formula, symmetry, theory, result
Ca₂GaPd₄Sn₃, "P4̄m2, No. 115", r2SCAN, width of the hyperbolic frequency range 0.00 eV; absorptive part ε_2 of the interband dielectric function averaged from 800 to 2500 nm 35
Mo₂Pt, "I4₁/amd, No. 141", r2SCAN, width of the hyperbolic frequency range 0.00 eV; absorptive part ε_2 of the interband dielectric function averaged from 800 to 2500 nm 71
Al₅NbNi₄, "P4/mmm, No. 123", r2SCAN, width of the hyperbolic frequency range 0.00 eV; absorptive part ε_2 of the interband dielectric function averaged from 800 to 2500 nm 29
Tm2MoO6, C2/c, r2SCAN, m_e* 9.70 m_e